Task: estimate the r²SCAN result for Hf5Sn3S (space group #193).
Answer: real part of the dielectric function at 633 nm 6.9 and imaginary relative permittivity (2nk) at 633 nm 20

Task: estimate the r²SCAN result for La2NiPt4Sb3 (space group #115).
Answer: occupation n_5d per La atom 2.2, occupied La 5d band center relative to the Fermi level -2.63 eV, occupation n_4f per La atom 0.2, occupied La 4f band center relative to the Fermi level -1.97 eV, occupation n_3d per Ni atom 8.8 and occupied Ni 3d band center relative to the Fermi level -1.61 eV

Task: estimate the r²SCAN result for Ba6Si2O (space group #14).
Answer: mean atoms-in-molecules (AIM) charge on Ba 1.07 e, mean atoms-in-molecules (AIM) charge on Si -2.19 e and mean atoms-in-molecules (AIM) charge on O -1.49 e

Q: What does r²SCAN give for La11Ni4Sn6 (space group #12)?
A: The occupation n_5d per La atom is 2.1, the occupied La 5d band center relative to the Fermi level is -1.68 eV, the occupation n_4f per La atom is 0.1, the occupied La 4f band center relative to the Fermi level is -1.28 eV, the occupation n_3d per Ni atom is 8.8 and the occupied Ni 3d band center relative to the Fermi level is -1.72 eV.

Q: What does HSE give for Pr2USe5 (space group #62) (remark: 4f levels left out)?
A: The computed E_g is 1.4 eV.

Q: What does r²SCAN give for La4ZnGaN (space group #63)?
A: The mean atoms-in-molecules (AIM) charge on La is 1.30 e, the mean atoms-in-molecules (AIM) charge on Zn is -1.57 e, the mean atoms-in-molecules (AIM) charge on Ga is -1.79 e and the mean atoms-in-molecules (AIM) charge on N is -1.82 e.

Q: What does r²SCAN give for Zr5InSb3 (space group #193)?
A: The volume is 22 Å³/atom.

Task: estimate the r2SCAN + spin-orbit coupling result for ScVGe (space group I4/mmm).
Answer: magnetocrystalline anisotropy energy per unit volume 0.23 MJ/m³ and anisotropy energy E_ani 0.075 meV per magnetic atom

Q: What does r²SCAN give for Na2Mg2IO6 (space group #12)?
A: The volume is 12 Å³/atom.

Q: What does r2SCAN+rVV10 give for BaP (space group #12)?
A: The single-crystal elastic constant C46 is -6.8 GPa.

Q: What does r²SCAN give for HfNbCuSi2 (space group #12)?
A: The distance between the nearest copper and silicon atoms is 2.28 Å, the distance between the nearest niobium and silicon atoms is 2.63 Å and the distance between the nearest hafnium and silicon atoms is 2.69 Å.

Task: estimate the r2SCAN+U+rVV10 result for MoCl2 (space group Cmce).
Answer: hole density-of-states effective mass 11 mₑ, effective valence band density of states (300 K) 9.3e+20 cm⁻³ and energy separation ΔE to the next valence band 0.00 eV

Task: estimate the r²SCAN result for Nb6RuAu (space group #200).
Answer: heat of formation -0.2 eV per atom

Q: What does r²SCAN give for CaCuZnGe2 (space group #119)?
A: The mean imaginary dielectric constant ε₂ due to interband transitions at wavelengths of 800 to 2500 nm is 11.

Task: estimate the HSE result for MnO2 (space group #166).
Answer: computed E_g 3.3 eV
Measurements on MnO2 (β) find a band gap of 0.26 eV (thermal gap from intrinsic conduction, intrinsic conductivity vs temperature).

Q: What does r2SCAN+rVV10 give for C20H16Br2CuN8S2 (space group #2)?
A: The local magnetic moment on Cu is 0.56 μB and the local magnetic moment on Br is 0.10 μB.